Simulation summary

At the DFT (r2SCAN) level, CoPd5Cu4 (P4/mmm) shows a magnetic polarization J of 0.24 T and a DOS spin polarization at EF of -49 %. At the r2SCAN+rVV10 level, CsPuBr5 (P-1, no. 2) shows a magnetic polarization J of 0.18 T. According to r2SCAN+rVV10, CsBeTiTe3 (P21/m, no. 11) has a magnetic polarization J of 0.061 T and a DOS spin polarization at EF of 100 %. At the r2SCAN+rVV10 level, La3YBi3 (P213, no. 198) shows a magnetic polarization J of 0.14 T and a DOS spin polarization at EF of -6 %. According to r2SCAN+U, Sr3Mn2IrO9 (P-3m1, no. 164) has a magnetic polarization J of 0.32 T and a DOS spin polarization at EF of 100 %. At the DFT (r2SCAN) level, Nb3Fe8In (P3m1) shows a magnetic polarization J of 1.18 T and a DOS spin polarization at EF of 13 %. According to r2SCAN+U, Sr2CuRuO6 (I4/m) has a magnetic polarization J of 0.096 T and a DOS spin polarization at EF of 100 %. At the r2SCAN+rVV10 level, Yb4As3 (I-43d) shows a magnetic polarization J of 0.069 T and a DOS spin polarization at EF of -98 %. According to DFT (r2SCAN), Sr2Cu2PuS5 (C2/m, no. 12) has a magnetic polarization J of 0.22 T. At the DFT (r2SCAN) level, U6Fe16Si7 (Fm-3m, no. 225) shows a magnetic polarization J of 0.56 T and a DOS spin polarization at EF of -31 %. According to DFT (r2SCAN), Zr3Co8Zn (R3m) has a magnetic polarization J of 0.67 T and a DOS spin polarization at EF of -49 %. According to DFT (r2SCAN), Co24Ni5 (I-43m) has a magnetic polarization J of 1.74 T and a DOS spin polarization at EF of -76 %.